LDA gives Sn3S2Se4 (space group P-3m1, trigonal) a volume of 23.6 Å³/atom.

r2SCAN gives Al2RbCsS4 (space group C2, monoclinic) a volume of 30.1 Å³/atom.

SevenNet-l3i5 (machine-learned potential) gives V3HfCN3 (space group Amm2, orthorhombic) (remark: without LO-TO splitting) a highest zone-center phonon frequency of 737 cm-1.

PET-MAD-S 1.6 (machine-learned potential) predicts that SnInAu (space group P42/mmc, tetragonal) has a lowest optical phonon at the zone centre (negative if imaginary) of 41.86 cm⁻¹.

r2SCAN gives Nb6IrSn (space group Pm-3) (remark: doubtful) an electron-phonon coupling constant λ of 1.411 and an electrons' mean free path at 300 K of 1.190 nm.

PBEsol predicts that ZnPd3 (space group I4/mmm) has a density of states within about 0.2 eV of the Fermi level of 0.859 states/eV per atom and a mean Fermi velocity of 2.724 10⁵ m/s.

r2SCAN+D3(BJ)-ATM predicts that MgCdAsO4F (space group C2/c, monoclinic) (remark: doubtful) has a hole mass (harmonic mean over directions) of 4.621 m_e.

OFR2 gives Zn3SeTe2 (space group P3m1) a volume of 25.9 Å³/atom.